First-principles data

Calculations on a single Rh adatom on bare NiSi(010), in the setting Pnma, whose b is the shortest axis with RPBE (remark: the same calculation in r2SCAN+rVV10 missed its lab check on barriers; the thin slab distorts; the surface is metastable, as it has a lower form) yield a hopping diffusion barrier in the second easiest direction of 2.611 eV.
With HSE06//r2SCAN+rVV10, we obtain for a single Ag adatom on Si(100)-(2×1), with one H on each dimer atom (remark: the same calculation in r2SCAN+rVV10 missed its lab check on barriers; it lies within the top layers, so is no ordinary adatom) a hopping diffusion barrier in the second easiest direction of 0.486 eV.
Calculations on an Ir monomer on bare InAs(110) with rev-vdW-DF2 (remark: the same calculation in r2SCAN+rVV10 missed its lab check on barriers; the adatom is metastable, as it's lower once it enters or rearranges the surface; it may sink or react before it hops; it lies within the top layers, so is no ordinary adatom) yield a hopping diffusion barrier in the second easiest direction of 2.010 eV.
With r2SCAN+rVV10, we obtain for a lone Ir ad-atom on Co(10-10) (remark: this method missed its lab check on barriers) a hopping diffusion barrier in the second easiest direction of 1.429 eV and a barrier for exchange with a surface atom of 0.822 eV.